single Ta adatom on a WS2 monolayer; r2SCAN+rVV10 (remark: this method missed its lab check on metal adatoms; the adatom is metastable, as it's lower once it enters or rearranges the surface); atomic adsorption energy with respect to the isolated atom (negative means binding): -2.349 eV
single Pb atom adsorbed on monolayer 1T-HfS2; HSE06+D3(BJ)//r2SCAN+rVV10 (remark: the same calculation in r2SCAN+rVV10 missed its lab check on metal adatoms; the program warned about an electronic state; may depend on the cell and k-mesh); atomic adsorption energy with respect to the isolated atom (negative means binding): -1.884 eV
a single V adatom on Pt(111); DFT-PBEsol (remark: the same calculation in r2SCAN+rVV10 missed its lab check on metal adatoms; functionals disagree on its spin); atomic adsorption energy with respect to the isolated atom (negative means binding): -5.937 eV
single Ta atom adsorbed on Ir(111) at a biaxial strain of −1.5%; DFT-PBEsol (remark: the same calculation in r2SCAN+rVV10 missed its lab check on metal adatoms); atomic adsorption energy with respect to the isolated atom (negative means binding): -8.596 eV
single W adatom on N-covered Cu(100) (θ_N = 0.25 ML); RPBE (remark: the same calculation in r2SCAN+rVV10 missed its lab check on metal adatoms; the adatom is metastable, as it's lower once it enters or rearranges the surface; the added element's arrangement is assumed); atomic adsorption energy with respect to the isolated atom (negative means binding): -6.579 eV
single Si atom adsorbed on monolayer 1T-PtS2; r2SCAN+rVV10 (remark: not checked against measurements); atomic adsorption energy with respect to the isolated atom (negative means binding): -2.170 eV
single ruthenium adatom on ruthenium (0001) with a quarter-monolayer chlorine coverage; r2SCAN+rVV10 (remark: this method missed its lab check on metal adatoms; the adatom is metastable, as it's lower once it enters or rearranges the surface; the slab's magnetism may be an artefact; the added element's arrangement is assumed); atomic adsorption energy with respect to the isolated atom (negative means binding): -5.279 eV
single Al adatom on clean TaC(100); RPBE (remark: the same calculation in r2SCAN+rVV10 missed its lab check on metal adatoms); atomic adsorption energy with respect to the isolated atom (negative means binding): -2.618 eV
single Ni atom adsorbed on Ag(111) at a biaxial strain of −3%; DFT-PBEsol (remark: the same calculation in r2SCAN+rVV10 missed its lab check on metal adatoms); atomic adsorption energy with respect to the isolated atom (negative means binding): -3.008 eV
single Co adatom on the Al(111) surface alloy with 25 at.% Bi in the outermost layer; r2SCAN+rVV10 (remark: this method missed its lab check on metal adatoms; the adatom is metastable, as it's lower once it enters or rearranges the surface; the adatom is partly embedded, or the surface buckles under it; the added element's arrangement is assumed); atomic adsorption energy with respect to the isolated atom (negative means binding): -4.063 eV
one Ru adatom on strained Ni(111) (εxx = εyy = +1.5%); RPBE (remark: the same calculation in r2SCAN+rVV10 missed its lab check on metal adatoms); atomic adsorption energy with respect to the isolated atom (negative means binding): -4.008 eV
single Au adatom on clean ZrN(100); r2SCAN+rVV10 (remark: this method missed its lab check on metal adatoms; the program warned about an electronic state); atomic adsorption energy with respect to the isolated atom (negative means binding): -3.528 eV
a single H adatom on monolayer MoSe2; DFT-PBEsol (remark: not checked against measurements); atomic adsorption energy with respect to the isolated atom (negative means binding): -1.119 eV
one Ge adatom on Si(111):F (one F on each surface Si); r2SCAN+rVV10 (remark: not checked against measurements; a lower site may have been missed; the adatom is metastable, as it's lower once it enters or rearranges the surface; an idealized termination); atomic adsorption energy with respect to the isolated atom (negative means binding): -0.890 eV
a single Bi adatom on Mg(0001); r2SCAN+rVV10 (remark: this method missed its lab check on metal adatoms); atomic adsorption energy with respect to the isolated atom (negative means binding): -2.754 eV
Pd adatom on Re(0001); DFT-PBEsol (remark: the same calculation in r2SCAN+rVV10 missed its lab check on metal adatoms); atomic adsorption energy with respect to the isolated atom (negative means binding): -4.403 eV
single Mg adatom on clean GaAs(110); r2SCAN+rVV10 (remark: this method missed its lab check on metal adatoms); atomic adsorption energy with respect to the isolated atom (negative means binding): -1.631 eV
Pb adatom on W(110); DFT-PBEsol (remark: the same calculation in r2SCAN+rVV10 missed its lab check on metal adatoms); atomic adsorption energy with respect to the isolated atom (negative means binding): -4.403 eV
isolated Au atom on a graphene sheet under 1.5% in-plane biaxial tensile strain; rev-vdW-DF2 (remark: the same calculation in r2SCAN+rVV10 missed its lab check on metal adatoms); atomic adsorption energy with respect to the isolated atom (negative means binding): -0.405 eV
Al adatom on Hf(0001); r2SCAN+rVV10 (remark: this method missed its lab check on metal adatoms; the slab's magnetism may be an artefact); atomic adsorption energy with respect to the isolated atom (negative means binding): -3.865 eV
single Cl atom adsorbed on clean WC(0001) with W as the outermost layer; r2SCAN+rVV10 (remark: not checked against measurements); atomic adsorption energy with respect to the isolated atom (negative means binding): -4.815 eV
single Mn atom adsorbed on Ta(110) at a biaxial strain of −3%; r2SCAN+rVV10 (remark: this method missed its lab check on metal adatoms); atomic adsorption energy with respect to the isolated atom (negative means binding): -3.481 eV
Ru/m-HfO2(-111) (single adatom, clean surface); DFT-PBEsol (remark: the same calculation in r2SCAN+rVV10 missed its lab check on metal adatoms; the adatom is metastable, as it's lower once it enters or rearranges the surface); atomic adsorption energy with respect to the isolated atom (negative means binding): -3.633 eV
one Ru adatom on strained Au(111) (εxx = εyy = +1.5%); RPBE (remark: the same calculation in r2SCAN+rVV10 missed its lab check on metal adatoms); atomic adsorption energy with respect to the isolated atom (negative means binding): -2.668 eV
Os adatom on Rh(110); RPBE (remark: the same calculation in r2SCAN+rVV10 missed its lab check on metal adatoms; functionals disagree on its spin); atomic adsorption energy with respect to the isolated atom (negative means binding): -5.834 eV
single Na atom adsorbed on clean TiN(111) with Ti as the outermost layer; RPBE (remark: the same calculation in r2SCAN+rVV10 missed its lab check on metal adatoms; the program warned about an electronic state; the slab's magnetism may be an artefact); atomic adsorption energy with respect to the isolated atom (negative means binding): -1.845 eV
single Zn atom adsorbed on monolayer 1T-SnS2; DFT-PBEsol (remark: the same calculation in r2SCAN+rVV10 missed its lab check on metal adatoms); atomic adsorption energy with respect to the isolated atom (negative means binding): -1.258 eV
H adatom on Mo(100); r2SCAN+rVV10 (remark: not checked against measurements; the slab's magnetism may be an artefact); atomic adsorption energy with respect to the isolated atom (negative means binding): -3.185 eV
single Bi adatom on clean AlN(10-10); r2SCAN+rVV10 (remark: this method missed its lab check on metal adatoms); atomic adsorption energy with respect to the isolated atom (negative means binding): -2.023 eV
a single Ta adatom on monolayer MoTe2; rev-vdW-DF2 (remark: the same calculation in r2SCAN+rVV10 missed its lab check on metal adatoms; a closer site of lower spin may have been missed; the adatom is metastable, as it's lower once it enters or rearranges the surface); atomic adsorption energy with respect to the isolated atom (negative means binding): -2.226 eV
single Fe adatom on bare CoSi2(111), ending in a Si-Co-Si trilayer; r2SCAN+rVV10 (remark: this method missed its lab check on metal adatoms); atomic adsorption energy with respect to the isolated atom (negative means binding): -5.553 eV
single C atom adsorbed on monolayer 1T-PtSe2; r2SCAN+rVV10 (remark: not checked against measurements; the adatom is metastable, as it's lower once it enters or rearranges the surface); atomic adsorption energy with respect to the isolated atom (negative means binding): -3.262 eV